amorphous In-Zn oxide (In:Zn = 1:2), Zn atom (neighbours O at 2.00, 2.03, 2.13, 2.18 and 2.23 Å; nearest metal Zn at 2.59 Å; 1.83 Å from the defect) at an O vacancy with one H 2.7 Å away (charge 0; as H on metal; the missing O was bonded to 1 In and 3 Zn; the metals nearest to the vacant site are Zn at 1.8 Å, Zn at 1.9 Å, Zn at 1.9 Å, In at 2.6 Å and In at 2.9 Å); LAK on r2SCAN geometries (remark: a learned potential made the glass; it may ionize in a larger cell; this form is never the stable one in HSE06); N$_s$↑ − N$_s$↓ in the atom's PAW sphere 0.005 electrons; l = 1 projected spin population in the atom's PAW augmentation sphere 0.009 electrons; d-orbital spin population in the atom's PAW sphere 0.014 electrons
bixbyite In2O3 [Ia-3], Mo on In's site next to Si on In's site, charge +2, C1 symmetry, further mode above the host's phonon bands: the 2nd highest of 2, largest on an O with 1 Mo, 2 In and 1 O as neighbours; r2SCAN meta-GGA; wave number within the harmonic approximation 651 cm-1
Y at the Σ5 (001) twist grain boundary in fcc Cu, one solute atom per 0.64 nm²; r2SCAN meta-GGA (remark: this method missed its lab check); minimum segregation energy over all sites, relative to a substitutional site in bulk Cu (negative if bound) -1.32 eV
Ge substituting for In near the a-HfO$_2$/a-In$_3$GaZn$_2$O$_8$ interface, 0.7 Å into the amorphous In3GaZn2O8 from interface 2, at a site bonded to 6 O; HSE06 hybrid DFT (remark: one site in one model); total spin magnetisation in charge state +1 0.00 μB; distance from the Ge atom to its nearest bonded neighbor, O, in the +1 charge state 1.790 Å; Q(Ge) from IAO analysis, charge state +1 1.53 e
hydroxylated β-Ga$_2$O$_3$(010) at a terminal OH coverage of 5.8 nm⁻² and a bridging OH coverage of 5.8 nm⁻², O atom (in C5H7O2; bonded to C; accepting 2 H bonds from O) of reacted acetylacetone (enol) (split into C5H7O2 (on Ga) and H (on O)), coverage 0.73 per nm²; HSE06 ΔSCF on r2SCAN+rVV10 geometries (remark: its lab check passed, but had no case like this; other products may be lower); O 1s core-level binding energy (CLBE, from the surface's pre-adsorption vacuum level, aligned to one measured peak) 536.78 eV; O 1s relative binding energy (substrate line set to zero) 1.03 eV
a free-standing (100) film of 5 cation layers cut from antipolar orthorhombic (Pbca) HfO2, indexed on a 10.0 × 5.2 × 5.0 Å cell, bare; PBEsol on r2SCAN+rVV10 geometries (remark: not checked against measurements; it may have no barrier to the lower form; only metastable); surface formation energy (mean of both faces) 2.04 J m⁻²; E − E(bulk monoclinic P21/c) 711.8 meV per cation; vacuum-level difference ΔE$_{vac}$ between the two sides (absolute value) 0.19 eV
polar orthorhombic (Pca21) Hf0.25Zr0.75O2 with Al on 6.25% of the cation sites and compensating vacancies on 1.56% of the O sites, stress-free, one quasi-random Zr23Hf7Al2O63 cell; DFT-LDA (remark: not checked against measurements); average high-frequency dielectric constant ε$_∞$ 5.30
a-InGaZnO (In:Ga:Zn = 2:3:1), In atom (with a share of the trapped electrons; neighbours O at 2.18, 2.19, 2.23 and 2.24 Å; nearest metal Ga at 2.69 Å; 3.87 Å from the defect) at an O vacancy holding one H (charge -1; as H on metal; the missing O was bonded to 1 In, 1 Ga and 2 Zn; nearest metals Zn at 1.8 Å, Zn at 1.9 Å, Ga at 2.1 Å, In at 2.4 Å and In at 3.4 Å); HSE06 on r2SCAN geometries (remark: such values missed their lab check, which had only other elements; a learned potential made the glass; metals trap two of the electrons, and in HSE06 such forms are almost never as stable as charge +1); ¹¹⁵In C_Q -175 MHz; quadrupole asymmetry parameter η 0.83
0.25 ML O(fcc)/Ir(111)-(2×2), surface Ir atom (bonded to 9 Ir, and to Mo of the adsorbate; 1.3 Å below the adsorbate-free surface's top heavy atom) beside reacted MoCl5 (split into Cl4Mo (on Ir and O) and Cl (on Ir)), coverage 0.98 per nm²; RPBE ΔSCF on r2SCAN+rVV10 geometries (remark: its lab check passed, but had no case like this; other products may be lower); E$_B$(Ir 4f7/2) (E$_F$ = 0, calibrated to one experimental line) 60.63 eV; Ir 4f7/2 relative binding energy (substrate line set to zero) -0.18 eV
sapphire (aluminium oxide), Ag$_{\mathrm{Al}}$, charge 0, spin 1, about C3 symmetry, nucleus: O with 3 Al at 1.82 to 1.95 Å and 1 Ag at 2.04 Å, 2.04 Å from the atom with the most spin, mean of 3 alike; HSE06 hybrid DFT; isotropic hyperfine interaction with the oxygen-17 nucleus -29.8 MHz; axial component of the ¹⁷O hyperfine tensor, (A∥ − A$_{iso}$)/2 -16.1 MHz; ¹⁷O C$_Q$ -3.39 MHz; η 0.86; ∫(ρ↑ − ρ↓) dV over the atom's Voronoi cell 0.176 electrons; N$_s$↑ − N$_s$↓ in the atom's PAW sphere 0.008 electrons
gas-phase reaction ScH$_2$Cl + H$_2$ → ScH$_3$ + HCl; collision-limit rate theory on CCSD(T)//ωB97X-D3(BJ) (remark: the same calculation in ωB97M-V missed its lab check on rates; no saddle was found, and the real rate may be far lower); log10 rate constant (upper bound, cm3 molecule-1 s-1, 100 °C, high-P limit) -40.1; log10 rate constant (upper bound, cm3 molecule-1 s-1, 200 °C, high-P limit) -33.5; log10 rate constant (upper bound, cm3 molecule-1 s-1, 300 °C, high-P limit) -29.2; log10 rate constant (upper bound, cm3 molecule-1 s-1, 400 °C, high-P limit) -26.1
gas-phase ligand exchange Ir(CH2CHCHCH2)Cp + Al(CH3)3 → Ir(CH2CHCHCH2)(CH3) + Al(CH3)2Cp; ωB97M-V//ωB97X-D3(BJ) (remark: not checked against measurements); 298 K enthalpy of the transition structure for elementary step 2 of 2 on the singlet PES relative to infinitely separated reactants 85.0 kJ mol⁻¹